With r²SCAN-L, we obtain for AlAsO$_4$ (space group F$\bar{4}$3m, cubic) a mean electron mass of 0.53 electron masses.
Calculations on Na4HClBr2 (space group P2/m) with DFT-r2SCAN yield a volume of 23 Å³ per atom.
Calculations on Al5As3Bi2 (space group R3m) (on the lattice of Al5As3Sb2) with DFT-r2SCAN yield a mean distance to the nearest neighbour of 2.490 Å and a mean distance from the Bi site to its 4 nearest neighbours of 2.643 Å.
With DFT-HSE06, we obtain for CuSiY (space group P4/nmm, tetragonal) a density of states within about 0.2 eV of the Fermi level of 0.231 states/eV per atom, a shear modulus (Hill average) of 62.36 GPa, a Young's modulus (Hill average) of 153.7 GPa, an elastic constant C11 of 175.1 GPa, an elastic constant C12 of 40.78 GPa and an elastic constant C13 of 68.31 GPa.